formula & space group & case & method & remark & highest phonon wavenumber at q = 0 (without LO–TO splitting) [1/cm] \\
\hline
Cu2PtNiSr4P4 & #44 & -1% biaxial strain parallel to (001) & MACE-MPA-0 (machine-learned potential) & without LO-TO splitting & 290 \\
InLaPt2Al2 & P-3m1 & - & r2SCAN & without LO-TO splitting & 306 \\
SnMg2S3 & #164 & - & LDA & without LO-TO splitting & 349 \\
Hg3SSe2 & #156 & lattice fixed to that of Cd3SSe2 & PBEsol & without LO-TO splitting & 274 \\
PN2F5 & #1 & - & rVV10 & without LO-TO splitting & 2317 \\
SnAu2Sb & #166 & - & r2SCAN & without LO-TO splitting & 115 \\
AlGa2N3 & #156 & 10 GPa & r2SCAN & without LO-TO splitting & 811 \\
yttrium pyrogermanate & #12 & (001) plane strained biaxially by +2%, remaining dimensions unchanged & HSE06 & without LO-TO splitting & 942 \\
sodium cyanide & #62 & - & HSE06 & without LO-TO splitting & 2195 \\
NbMo2HfN4 & #25 & - & PET-OMat-S (machine-learned potential) & without LO-TO splitting & 640 \\
In2CuAsSe2 & #119 & (001) plane strained biaxially by +3%, remaining dimensions unchanged & PBEsol & without LO-TO splitting & 202 \\
Nb2Si & #140 & - & r2SCAN & without LO-TO splitting & 421 \\
Sn2C3Si3 & #35 & - & HSE06 & without LO-TO splitting & 1208 \\
Ba2CoAl & R3m & - & r2SCAN & without LO-TO splitting & 275 \\
ZnNaCs2F6 & #225 & 4 GPa & SevenNet-l3i5 (machine-learned potential) & without LO-TO splitting & 389 \\
Zn2CaO3 & #71 & - & MACE-MPA-0 (machine-learned potential) & without LO-TO splitting & 578 \\
ordered Mg0.25Zn0.75O & #115 & - & r2SCAN & without LO-TO splitting & 615 \\
barium trisulfide & #41 & - & PBEsol & without LO-TO splitting & 470 \\
Pb5Sn3O12 & #1 & - & PBEsol & without LO-TO splitting & 602 \\
PtFeRe & #156 & - & PET-OMat-S (machine-learned potential) & not the ground state; without LO-TO splitting & 234 \\
Cu2CdSnSSe3 & Cm & - & r2SCAN & without LO-TO splitting & 310 \\
NaICl2 & #15 & - & MACE-MPA-0 (machine-learned potential) & without LO-TO splitting & 274 \\
LiScTe2 & #160 & - & PBEsol & without LO-TO splitting & 370 \\
L12 TiPt3 & Pm-3m & -1% uniaxial strain along [111] & EAM (force field) & without LO-TO splitting & 248 \\